Computed values

[r2SCAN] trigonal Ba3 N2 O12 Si6 (space group P3̄, trigonal), (0001) facet (remark: may be polar): γ_surf = 1.34 J/m2
[r2SCAN] tetragonal intermetallic TiTaAl₂ (space group I4/mmm, tetragonal), (100) facet: γ_surf = 1.99 J/m2
[r2SCAN] orthorhombic intermetallic Ti₃Mo₂Tc₂ (space group Cmcm, orthorhombic), (021) facet: γ_surf = 2.72 J/m2
[r2SCAN] tetragonal intermetallic Fe₂Co (space group I4/mmm, tetragonal), (213) facet: γ_surf = 2.90 J/m2
[r2SCAN] tetragonal BaMg₄Si₂ (barium magnesium silicide) (space group P4₂/mnm, tetragonal), (110) facet: γ_surf = 0.77 J/m2
[r2SCAN] L12 Fe3Pt (space group Pm-3m), (110) surface: γ_surf = 2.15 J/m2
[r2SCAN] MgSc8(SH)6Se2S8 (space group C2), (001) surface: γ_surf = 0.38 J/m2
[r2SCAN] trigonal CaZn₂N₂ (calcium zinc nitride) (space group P3̄m1, trigonal), (101̄1) facet: γ_surf = 1.17 J/m2
[r²SCAN+U+rVV10] brannerite-type CuV₂O₆ (space group C2/m, monoclinic), (110) facet: γ_surf = 0.95 J/m2
[r2SCAN] hexagonal intermetallic Pt₃Sn (space group P6₃/mmc, hexagonal), (101̄0) facet: γ_surf = 1.35 J/m2
[r²SCAN+U+rVV10] Na2Co5O10 (space group P-1), (01-1) surface: γ_surf = 0.64 J/m2
[r2SCAN] trigonal Na₁₅LiRh₈F₄₈ (sodium lithium rhodium fluoride) (space group P3, trigonal), (101̄0) facet: γ_surf = 0.31 J/m2
[r²SCAN+rVV10] tetragonal Ba₂CaMoO₆ (barium calcium molybdenum oxide) (space group I4/m, tetragonal), (112) facet (remark: perhaps lowered by a distortion): γ_surf = 1.19 J/m2
[r2SCAN] orthorhombic intermetallic ZrIr (space group Cmcm, orthorhombic), (111) facet: γ_surf = 1.86 J/m2
[r²SCAN+rVV10] cubic ordered Sn₀.₅Si₀.₅I₄ (space group P2₁3, cubic), (210) facet: γ_surf = 0.11 J/m2
[r2SCAN] Th4ZrAgIn2 (space group I4/mcm), (110) surface: γ_surf = 1.10 J/m2
[r2SCAN] cubic intermetallic Ta₆NiOs (space group Pm3̄, cubic), (321) facet, NSP calculation: γ_surf = 2.99 J/m2
[r²SCAN+rVV10] InGa3Te4 (space group P3m1), (10-17) surface (remark: may be polar): γ_surf = 0.56 J/m2
[PBEsol] monoclinic intermetallic Ta₃W₅Mo₄ (space group C2/m, monoclinic), (201) facet: γ_surf = 3.56 J/m2
[r2SCAN] monoclinic Ge4 Se14 Y5 (space group C2/m, monoclinic), (001) facet: γ_surf = 0.03 J/m2
[r2SCAN] Tl2Pd3S4 (space group Fmmm), (001) surface: γ_surf = 0.12 J/m2
[r2SCAN] tetragonal NiZnAs (nickel zinc arsenide) (space group P4̄2m, tetragonal), (201) facet, NSP calculation: γ_surf = 0.80 J/m2
[r2SCAN] tetragonal B2 Be1 O7 Y2 (space group P4̄2₁m, tetragonal), (221) facet: γ_surf = 1.47 J/m2
[r²SCAN+rVV10] orthorhombic intermetallic CoNiZnGa₅ (space group Pmn2₁, orthorhombic), (001) facet, NSP calculation: γ_surf = 1.47 J/m2